Simulation summary

Q: What does ωB97M-V//ωB97X-D3(BJ) give for gaseous Hf(NEtMe)4 (name: tetrakis(ethylmethylamido)hafnium (TEMAH)) (remark: more diffuse functions might bind the anion more; the ion is at best metastable)?
A: The Hf 5d share of the extra electron's orbital in the relaxed anion is 72 %, the Hf 6s share of the extra electron's orbital in the relaxed anion is 14 % and the root-mean-square radius of the extra electron's orbital in the relaxed anion is 2.0 Å.

Q: What does PBEsol on r2SCAN+rVV10 geometries give for an isolated slab with 3 metal-atom layers built from bulk ferroelectric Pca21 HfO2 in the (111) orientation ([001] polar axis, 1×2 in-plane supercell, 1 extra O²⁻ on the positive surface and 1 missing from the negative surface per 90 Å²) (remark: not checked against measurements)?
A: The surface energy (mean of both faces) is 1.35 J/m2, the energy relative to the bulk monoclinic (P21/c) phase is 689.7 meV per cation, the energy of the crystal that it was cut from relative to the bulk monoclinic (P21/c) phase is 60.0 meV per cation, the energy change from the bare film (per pair of charges put on the faces, negative if favorable) is 0.023 eV and the vacuum level at the polarization's positive face minus that at its negative face is 0.19 eV.

Q: What does ωB97X-D3(BJ) give for the vapor-phase oxidative addition (OA) step IrH(CO)3 + HCl → IrH2Cl(CO)3?
A: The Hirshfeld charge on the Ir in the first reactant is -0.10 e, the Cl-H distance (reacting bond in the second reactant) is 1.28 Å, the Cl-H Mayer bond order (reacting bond in the second reactant) is 0.99 and the Hirshfeld charge on the Cl in the second reactant is -0.13 e.

Task: estimate the transition-state theory on ωB97M-V//PBE0-D3(BJ) result for the gas-phase reaction La(OEt)3 → La(OH)(OEt)2 + C2H4 (remark: not checked against measurements).
Answer: log10 of the high-pressure rate constant in s⁻¹ (200 °C) -16.8, log10 of the high-pressure rate constant in s⁻¹ (300 °C) -11.4 and log10 of the high-pressure rate constant in s⁻¹ (400 °C) -7.7

Task: estimate the LAK on r2SCAN geometries result for InGaZnO4:Si (R3m, 11.1% substitution on the Ga site, [Si] = 1.4×10²¹ cm⁻³) (host crystal with unmixed Ga and Zn layers at its undoped r2SCAN lattice constants, regularly spaced neutral dopants, without spin-orbit effects) (remark: not checked against measurements).
Answer: number of free electrons per dopant 1

Q: What does ωB97X-D3(BJ) give for gaseous Y(vinyl)Cl2⁻ (doublet, anion of: dichloro(vinyl)yttrium)?
A: The Y-C distance (center to ligand) is 2.326 Å, the Y-Cl distance (center to ligand) is 2.526 Å, the smallest C-Y-Cl angle is 112 degrees, the largest C-Y-Cl angle is 113 degrees and the Cl-Y-Cl angle is 113 degrees.

Q: What does HSE06 on r2SCAN geometries give for an In atom (bonded to 5 O; 3.63 Å from the defect) at an O vacancy (charge +2; the missing O was bonded to 2 In and 1 Ga; nearest metals Ga at 1.8 Å, In at 2.5 Å, In at 2.6 Å, In at 2.9 Å and In at 3.4 Å) in a-InGaO (In:Ga = 2:1) (remark: such values missed their lab check, which had only other elements; a learned potential made the glass; includes a lasting rearrangement of the glass)?
A: The quadrupole coupling C_Q of ¹¹⁵In is 281 MHz.

Task: estimate the LDA result for polar Pca2₁ ZrO2 containing Sr on 3.12% of cation sites together with compensating O-site vacancies on 1.56% of O sites ((001)-oriented film at +1% biaxial strain, single Zr31SrO63 special quasirandom structure) (remark: not checked against measurements).
Answer: mean static permittivity (at fixed strain) 25.7, static permittivity normal to the film (at fixed strain) 27.3, mean optical permittivity 5.43, static permittivity along the long axis a (at fixed strain) 22.2, static permittivity along b (at fixed strain) 27.7 and static permittivity along the polar axis c (at fixed strain) 27.3

Task: estimate the r²SCAN result for an O atom (bonded to 3 In and 1 Ga; 3.81 Å from the defect) at interstitial H (charge -1; as H on metal; nearest metals Zn at 1.7 Å, In at 1.9 Å, Zn at 2.4 Å, In at 3.1 Å and Ga at 3.5 Å) in InGaZnO4 in the amorphous phase (remark: not checked against measurements; a learned potential made the glass; usually not the lowest form at this charge; without the cell's charged background, about 0.2 eV higher per unit of positive charge; with the core hole its sign may differ).
Answer: initial-state O 1s binding-energy shift (relative to its element's mean in the defect-free film) -0.21 eV and initial-state O 1s binding-energy shift (relative to the same atom without the defect) -0.11 eV

Q: What does r2SCAN-D4//ωB97X-D3(BJ) give for the electron-induced cleavage of a free TiF(NH2) molecule into neutral TiF, the NH2⁺ fragment ion and 2 outgoing electrons (remark: not checked against measurements)?
A: The thermochemical threshold energy at 0 K is 15.03 eV.

Q: What does r2SCAN+rVV10 give for Ca/Ta co-doped zinc-blende GaN (4.17% Ca and 2.08% Ta, as fractions of cation sites) (fully relaxed Ga45Ca2TaN48 supercell, one special quasi-random structure)?
A: The mean Bader charge of Ga is 1.65 e, the mean Bader charge of Ta is 2.50 e, the mean Bader charge of Ca is 1.43 e and the mean Bader charge of N is -1.65 e.

Q: What does HSE06-D3(BJ)//r2SCAN+rVV10 give for the reaction ZrI2* + 2 F* → Zr vacancy + ZrF2I2(g) at a top Zr atom (originally bonded to 6 F) on β-phase ZrF4(100) (1.54 nm² slab cell) (remark: not checked against measurements)?
A: The desorption energy of the etch product is 3.08 eV.

Task: estimate the RPBE//rev-vdW-DF2 result for the reaction CHCC* → CCC* + H* on Ni(111) (remark: not checked against measurements).
Answer: reaction energy (each species adsorbed separately) 0.49 eV

Q: What does r²SCAN give for Pd at the Σ13 (510)[001] symmetric tilt grain boundary in bcc Mo (area per solute atom of 0.76 nm²) (remark: not checked against measurements)?
A: The free-surface segregation energy from a substitutional site in bulk Mo (negative if bound) (solute at its most stable site on either fracture surface) is -2.25 eV.

Q: What does r2SCAN-D4//ωB97X-D3(BJ) give for the gas-phase DEA channel CF3OCF=CF2 + e⁻ → CF3OCFCF⁻ + F (parent molecule: perfluoro(methyl vinyl ether)) (remark: not checked against measurements)?
A: The thermochemical threshold energy at 0 K is 2.93 eV.

Q: What does rev-vdW-DF2 give for the elementary step SiCl3OH* + * → SiCl2OH* + Cl* on tetragonal MoSi2(112) with Si termination (remark: not checked against measurements)?
A: The reaction energy (each species adsorbed separately) is -1.21 eV.